First-principles data

compound, space group, theory, remark, formation energy [eV/atom]
GeBi3SbS7, No. 156, rVV10, -, -0.45
Al3NiRu, No. 107, PBE, -, -0.61
Zr3Si3P8, No. 174, PBEsol, -, -0.24
AlCu2Ir, No. 123, SCAN, doubtful: it includes the strain energy of another functional's geometry, -0.11
stannic chloride, No. 13, PBE+D3(BJ), -, -1.02
AlSc5N6, No. 10, PBEsol, -, -1.93
Zn4OsN4, P-43m, PET-OMat-S (machine-learned potential), -, 0.49
SnGe2SiO8, No. 12, PBEsol+D3, doubtful: it includes the strain energy of another functional's geometry, -2.03
Al2CoPt, No. 123, SCAN, doubtful: it includes the strain energy of another functional's geometry, -0.97
Sr2HfSnO6, P4/mbm, PBEsol, -, -2.93
AlInSe3, No. 167, MACE-MPA-0 (machine-learned potential), -, -0.53
Y3Sc2GaN6, P3m1, PET-OMAD-S (machine-learned potential), -, -1.60